First-principles data

Q: What does MACE-MPA-0 (machine-learned potential) give for Rb2Y2S3O (Pm)?
A: The bulk modulus is 39 GPa.

Q: What does Stillinger-Weber (force field) give for Zn4SeTe3 (R3m)?
A: The bulk modulus is 64 GPa.

Q: What does DFT (PBEsol) give for LiMg2 (P-6m2)?
A: The bulk modulus is 30 GPa.

Task: estimate the MACE-MPA-0+D3(BJ) (machine-learned potential) result for the yttrium indium nitride YIn4N5 (Immm).
Answer: bulk modulus 171 GPa

Q: What does DFT (PBE) give for wurtzite indium(III) antimonide?
A: The bulk modulus is 36 GPa.
In experiments on InSb (F-43m), the bulk modulus is 46.2 GPa.

Q: What does MACE-MPA-0 (machine-learned potential) give for Nb4AsP3 (Cm)?
A: The bulk modulus is 203 GPa.

Task: estimate the PET-OMAD-S (machine-learned potential) result for Ta2ZrMoC2 (P3m1).
Answer: bulk modulus 208 GPa

Task: estimate the DFT (PBEsol) result for B1 lead(II) selenide.
Answer: bulk modulus 54 GPa
Measurements on PbSe (Fm-3m) find a bulk modulus of 48.5 GPa.

Q: What does DFT (PBEsol) give for CdAg intermetallic (Pm-3m)?
A: The bulk modulus is 98 GPa.

Q: What does GFN1-xTB (tight binding) give for GaB3N2P2 (Cm)?
A: The bulk modulus is 158 GPa.

Task: estimate the DFT (PBE) result for RbNaTa2O6 (P4/mmm) (on the lattice of KNaTa2O6).
Answer: bulk modulus 202 GPa

Q: What does GFN1-xTB (tight binding) give for face-centered cubic elemental silver?
A: The bulk modulus is 113 GPa.
Experimentally, Ag (Fm-3m) has a bulk modulus of 103.6 GPa.

Task: estimate the MACE-MPA-0 (machine-learned potential) result for ZrHf4C4O (R3m).
Answer: bulk modulus 256 GPa

Q: What does MACE-MPA-0 (machine-learned potential) give for Pb2ZrTiO6 (Pmm2) (remark: doubtful: it relaxed to a cell whose proportions differ from the given one's by over 8%)?
A: The bulk modulus is 63 GPa.
As measured, PbZr0.5Ti0.5O3 (alloy) has a bulk modulus of 76 GPa (ceramic, sample possibly porous).

Q: What does PET-OMAD-S (machine-learned potential) give for the silver palladium gold antimonide Ag3Pd3AuSb (Pmmm)?
A: The bulk modulus is 142 GPa.

Task: estimate the DFT (PBE) result for CdZnTe2 (P-4m2).
Answer: bulk modulus 40 GPa

Task: estimate the DFT (PBE) result for hexagonal gallium(III) phosphide.
Answer: bulk modulus 76 GPa
Measurements on GaP (F-43m) find a bulk modulus of 89.8 GPa (adiabatic, ultrasonic).

Q: What does PET-OMat-S (machine-learned potential) give for Co7Fe3 intermetallic (P3m1)?
A: The bulk modulus is 99 GPa.

Task: estimate the DFT (PBEsol) result for AlGa2PAs2 (Imm2).
Answer: bulk modulus 75 GPa

Task: estimate the PET-OMat-S (machine-learned potential) result for ScMn6Sn3Si3 (P-6m2).
Answer: bulk modulus 114 GPa

Q: What does DFT (PBEsol) give for beta-Y2Si2O7 (C2/m)?
A: The bulk modulus is 145 GPa.
As measured, Y2Si2O7 (γ, P21/c) has a bulk modulus of 112 GPa (ceramic).

Q: What does r2SCAN meta-GGA give for HfCo2 (Fd-3m) (remark: doubtful)?
A: The bulk modulus is 184 GPa.
In experiments on it, the bulk modulus is 167 GPa.

Task: estimate the PET-MAD-S 1.6 (machine-learned potential) result for the scandium gallium aluminum nitride ScGaAl2N4 (Pm).
Answer: bulk modulus 182 GPa

Task: estimate the MACE-MPA-0 (machine-learned potential) result for the gold gallium tin antimonide Au2GaSn2Sb (P-4m2).
Answer: bulk modulus 67 GPa

Task: estimate the DFT (PBEsol) result for the potassium lead bromide KPb2Br5 (I4/mcm).
Answer: bulk modulus 19 GPa

Q: What does r²SCAN+D3(BJ) give for the cadmium mercury sulfide CdHgS2 (P-4m2)?
A: The bulk modulus is 62 GPa.

Task: estimate the WC result for Mg2SeTe (R3m).
Answer: bulk modulus 41 GPa

Q: What does DFT (PBE) give for TiSiC2 (P3m1)?
A: The bulk modulus is 175 GPa.

Q: What does rVV10 give for Al4TeSeS2 (P3m1)?
A: The bulk modulus is 32 GPa.

Q: What does DFT (PBEsol) give for Al2NP (R3m)?
A: The bulk modulus is 111 GPa.

Task: estimate the Stillinger-Weber (force field) result for the mercury zinc sulfide HgZn2S3 (P63mc).
Answer: bulk modulus 86 GPa

Q: What does PET-OMAD-S (machine-learned potential) give for InGaAsBi (Pmm2)?
A: The bulk modulus is 45 GPa.